hydroxylated m-HfO2(-111) (2.3 terminal OH/nm², 2.3 bridging OH/nm²), reaction Hf(NMe2)4 → Hf(NMe2)3* + NMe2* (Hf(NMe2)4 = tetrakis(dimethylamido)hafnium) at a full inhibitor layer of (dimethylamino)trimethylsilane (bound by SiMe3(NMe2) + H* → SiC3H9* + C2H7N; 3.1 per nm²), 1.31 nm² supercell, gas pressure 10 Pa | transition-state theory on HSE06-D3(BJ)//r2SCAN+rVV10 (remark: not checked against measurements; from a constrained structure, not a true saddle; the final products' energy is unknown; with estimated vibrations) | lg(r_net / s⁻¹) per site, competing pathways excluded, T = 150 °C: -57.3 | lg(r_net / s⁻¹) per site, competing pathways excluded, T = 250 °C: -48.0 | lg(r_net / s⁻¹) per site, competing pathways excluded, T = 350 °C: -41.7
bare TiN(100), reaction Mo(CO)6 → Mo(CO)5* + CO* at a full inhibitor layer of pyridine (bound by pyridine → C5H4N* + ½ H2; 4.5 per nm²), less one molecule per cell,, 1.78 nm² cell | rev-vdW-DF2//r2SCAN+rVV10 (remark: not checked against measurements) | transition-state level, with the zero of energy at the separated reactants: 0.91 eV | TS energy on the inhibited surface relative to that on the uninhibited surface, each at its best site: 1.49 eV | reaction energy to the adsorbed products, relative to the separated reactants: 0.02 eV
a-SiO2 with a surface OH coverage of 4.1 per nm², bis(ethylcyclopentadienyl)ruthenium adsorbed on a full inhibitor layer of phenol (bound by phenol + OH* → C6H5O* + H2O; 4.1 per nm²), supercell area of 1.45 nm² | transition-state theory on ωB97M-V//r2SCAN+rVV10 (remark: not checked against measurements; one patch of a glass that a learned potential made; the slab has a lower form; with estimated vibrations) | Arrhenius Ea for molecular desorption at 250 °C: 0.96 eV | log10 of the rate constant for non-dissociative desorption in s⁻¹ at 150 °C: 6.8 | log10 of the rate constant for non-dissociative desorption in s⁻¹ at 250 °C: 9.0 | log10 of the rate constant for non-dissociative desorption in s⁻¹ at 350 °C: 10.4
0.25 ML O(hcp)/Ru(0001) in the (2×2) phase, tetrakis(dimethylamido)hafnium adsorbed on a full inhibitor layer of (dimethylamino)trimethylsilane (bound by SiMe3(NMe2) → SiC3H9* + C2H6N*; 1.1 per nm²), 1.76 nm² supercell, gas pressure 10 Pa | transition-state theory on rev-vdW-DF2//r2SCAN+rVV10 (remark: not checked against measurements; with estimated vibrations) | lg θeq for molecular adsorption at 250 °C, with no reactions considered: -7.9
W(110), with half a layer of O in threefold hollows (2×1), MoO2Cl2 adsorbed, 1.13 nm² cell | transition-state theory on r2SCAN+rVV10 (remark: not checked against measurements; a bond of the adsorbed molecule is much longer than in the gas) | Arrhenius Ea for molecular desorption at 250 °C: 2.41 eV | log10 A (s⁻¹), molecular desorption, 250 °C: 18.8 | log10 of the rate constant for non-dissociative desorption in s⁻¹ at 150 °C: -10.0 | log10 of the rate constant for non-dissociative desorption in s⁻¹ at 250 °C: -4.4 | log10 of the rate constant for non-dissociative desorption in s⁻¹ at 350 °C: -0.7 | log10 of the rate constant for non-dissociative desorption in s⁻¹ at 450 °C: 1.9